Computed values

Sr₃Bi₂Se₄Te₂ (R3̄m); HSE06+D3(BJ); formation enthalpy: -1.4 eV per atom
Hf₃FeCo₂ (P3̄m1); BEEF-vdW (remark: doubtful: it includes the strain energy of another functional's geometry); formation enthalpy: -0.4 eV per atom
monoclinic Nb₆C₅ (C2/m); DFT-PBEsol; formation enthalpy: -0.7 eV per atom
Ni₂CuPb (Pmmn); mBEEF; formation enthalpy: 0.1 eV per atom
Ta₈Ru₃Zn (P4/mmm); DFT-HSE06; formation enthalpy: -0.3 eV per atom
Cu2InBO4 (I-4); SevenNet-0 (machine-learned potential); formation enthalpy: -1.2 eV per atom
CuTeAsSe (R3m); mBEEF; formation enthalpy: 0.0 eV per atom
Sc₂Ni₂Ge₃ (Cmcm); DFT-PBEsol; formation enthalpy: -0.8 eV per atom